Calculated properties

| Formula | Space group | System | Functional | Remark | Result |
|---|---|---|---|---|---|
| Ir | Fm-3m | bound vacancy–carbon pair, C in 5-fold Ir coordination | r²SCAN | not checked against measurements | binding energy of interstitial C to the vacancy (positive if they attract, without zero-point energy) 1.13 eV; binding energy of interstitial C to the vacancy (positive if they attract, with zero-point energy) 1.13 eV |
| Al3Ti | I4/mmm | C bound to the Al vacancy, symmetry-distinct Al site of lowest energy, 2 C–Ti and 3 C–Al contacts | r2SCAN+rVV10 on rescaled r2SCAN geometries | not checked against measurements | binding energy of interstitial C to the vacancy (positive if they attract, without zero-point energy) 0.54 eV; binding energy of interstitial C to the vacancy (positive if they attract, with zero-point energy from r2SCAN) 0.55 eV |
| TiSi2 | Fddd | C bound to the Ti vacancy, C in 4-fold Si coordination | RPBE on rescaled r2SCAN geometries | not checked against measurements | binding energy of interstitial C to the vacancy (positive if they attract, without zero-point energy) 0.55 eV; binding energy of interstitial C to the vacancy (positive if they attract, with zero-point energy from r2SCAN) 0.55 eV |
| Ni | Fm-3m | bound vacancy–carbon pair, FM, C coordinated by 6 Ni | PBEsol on rescaled RPBE geometries | not checked against measurements | binding energy of interstitial C to the vacancy (positive if they attract, without zero-point energy) 0.12 eV; binding energy of interstitial C to the vacancy (positive if they attract, with zero-point energy from RPBE) 0.12 eV |
| Nb | Im-3m | bound vacancy–carbon pair, C in 6-fold Nb coordination | r²SCAN | not checked against measurements | binding energy of interstitial C to the vacancy (positive if they attract, without zero-point energy) 0.40 eV; binding energy of interstitial C to the vacancy (positive if they attract, with zero-point energy) 0.40 eV |
| ScAl3 | Pm-3m | C bound to the Al vacancy, C coordination: 3 Al + 2 Sc | r²SCAN | not checked against measurements | binding energy of interstitial C to the vacancy (positive if they attract, without zero-point energy) 0.11 eV; binding energy of interstitial C to the vacancy (positive if they attract, with zero-point energy) 0.11 eV |
| IrSi | Pnma | C bound to the Ir vacancy, C coordination: 3 Si + 1 Ir | PBEsol on rescaled r2SCAN geometries | not checked against measurements | binding energy of interstitial C to the vacancy (positive if they attract, without zero-point energy) 0.54 eV; binding energy of interstitial C to the vacancy (positive if they attract, with zero-point energy from r2SCAN) 0.53 eV |
| RuSi | Pm-3m | C bound to the Ru vacancy, C coordination: 2 Si + 3 Ru | RPBE on rescaled r2SCAN geometries | not checked against measurements | binding energy of interstitial C to the vacancy (positive if they attract, without zero-point energy) 0.91 eV; binding energy of interstitial C to the vacancy (positive if they attract, with zero-point energy from r2SCAN) 0.92 eV |